Simulation summary

We ran r2SCAN on HSE06 geometries on a scandium interstitial (Sc_i) in elemental silicon (Si) (charge 0, spin 3/2, about Td symmetry, nucleus: Si with 4 Si at 2.34 to 2.45 Å and 1 Sc at 2.79 Å, 2.79 Å from the atom with the most spin, mean of 6 alike) (remark: the ground state is unsure; sensitive to the k-mesh) and found that its Voronoi atomic spin population ρ is 0.122 electrons.